[DFT (r2SCAN)] LaLuY₂O₆ (Pm, monoclinic), -2% uniaxial strain parallel to [010] (remark: doubtful): m_e* = 1.03 m₀
[PBE+rVV10L] PAsO₄ (Pnma, orthorhombic), -0.8% equibiaxial strain in (001) (remark: doubtful): m_e* = 1.17 m₀
[DFT (PBEsol)] AlIn₂GaO₆ (R3, rhombohedral): m_e* = 0.21 m₀
[GLLB-SC] HfZrTi₂O₈ (C222, orthorhombic), -2% equibiaxial strain in (100) (remark: doubtful): m_e* = 1.01 m₀
[DFT (LDA)] RbKO8Br2 (R3m): m_e* = 0.51 m₀
[DFT (PBEsol)] Ga₄Al₄P₇As (P3m1, trigonal), -0.5% uniaxial strain parallel to [0001]: m_e* = 0.32 m₀
[DFT (PBE)] Hf₃ZrO₈ (P4̄2m, tetragonal), +0.5% uniaxial strain parallel to [001]: m_e* = 0.92 m₀
[r2SCAN+D3(BJ)-ATM] Hf₂ZrSn₃N₈ (P1, triclinic): m_e* = 0.29 m₀
[DFT (LDA)] Ge3Cl8 (P21/c) (remark: doubtful): m_e* = 1.50 m₀
[DFT (r2SCAN)] Ag6ScAl5O12 (P-31m): m_e* = 0.52 m₀
[DFT (LDA)] Sc3In2AlN6 (C2/m), +1.5% biaxial strain in the (001) plane: m_e* = 0.58 m₀
[GLLB-SC] GaAlN2 (P3m1), -1.6% biaxial strain in the (0001) plane: m_e* = 0.29 m₀
[DFT (PBEsol)] CSi₃O₈ (Cmmm, orthorhombic): m_e* = 0.53 m₀
[PW91] NaLiNb2O6 (R3) (remark: doubtful: the k-points may have missed a band edge, or a crossing of bands): m_e* = 1.26 m₀
[DFT (PBEsol)] ScInN₂ (I4₁/amd, tetragonal): m_e* = 0.21 m₀
[r2SCAN+D3(BJ)] RuO₄ (ruthenium(VIII) oxide) (C2/c, monoclinic), at 2 GPa: m_e* = 2.52 m₀
[DFT (PBE)] Sc₅In₂N₇ (R3̄m, rhombohedral), +2.25% equibiaxial strain in (0001): m_e* = 0.53 m₀
[DFT (LDA)] NaNbSeS (P6̄m2, hexagonal), -0.75% uniaxial strain parallel to [0001]: m_e* = 0.51 m₀
[DFT (PBEsol)] B₅P₃As₂ (R3m, rhombohedral): m_e* = 0.30 m₀
[PBE+D3] GeSi₂N₄ (Pm, monoclinic), +1.6% uniaxial strain parallel to [001]: m_e* = 0.44 m₀
[DFT (r2SCAN)] YSc₂InN₄ (Pmm2, orthorhombic), +1% equibiaxial strain in (001): m_e* = 0.32 m₀
[optB88-vdW] GeSiO₄ (C2, monoclinic), +2.4% uniaxial strain parallel to [100]: m_e* = 1.41 m₀
[DFT (r2SCAN)] PbSrTi₂O₆ (P4/mmm, tetragonal), at 20 GPa (remark: doubtful): m_e* = 0.61 m₀
[DFT (PBEsol)] SnMgO₂ (P2₁/m, monoclinic): m_e* = 0.64 m₀
[DFT (PBEsol)] BaTiO3 (Amm2), +3% uniaxial strain along [010], other dimensions held: m_e* = 0.80 m₀ [observed: unstrained BaTiO3 (phase not stated): electron mass 10 m_e (smallest effective mass, slightly oxygen-deficient)]
[DFT (PBE)] K4AgAuBi2 (C2/m), +0.5% biaxial strain in the (100) plane: m_e* = 0.20 m₀
[PBE+D3(BJ)] GaN (gallium(III) nitride), +1.5% (0001) biaxial strain, out-of-plane dimension fixed: m_e* = 0.14 m₀ [observed: unstrained GaN (wurtzite, P63mc): electron mass 0.2 m_e (at band edge)]
[PBE+D3(BJ)] InAlSe₃ (Cm, monoclinic): m_e* = 0.37 m₀
[rev-vdW-DF2] AlB2N3 (Cm): m_e* = 1.38 m₀
[DFT (LDA)] CuPS₂ (Pnma, orthorhombic) (remark: doubtful: the gap is so narrow that the bands may be inverted): m_e* = 0.35 m₀
[DFT (PBE)] Sc₄GaN₅ (R3̄m, rhombohedral): m_e* = 0.30 m₀
[DFT (PBE)] GeSc₂Se₂Te₂ (I4̄m2, tetragonal): m_e* = 0.52 m₀